* amorphous InGaZnO4 (cooled at 3 K/ps), O atom (bonded to 2 In and 1 Zn; 2.87 Å from the defect) at an O vacancy holding two H (charge 0; as two H on metals; the missing O was bonded to 3 Ga; nearest metals Ga at 1.6 Å, Ga at 2.1 Å, Ga at 2.8 Å, Ga at 2.9 Å and Zn at 3.3 Å): r2SCAN (remark: not checked against measurements; a learned potential made the glass; includes a lasting rearrangement of the glass; with the core hole its sign may differ) initial-state O 1s core-level binding energy shift relative to the O average in the defect-free film -0.27 eV, ΔEB(O 1s, initial state) with respect to the same site in the defect-free cell -0.40 eV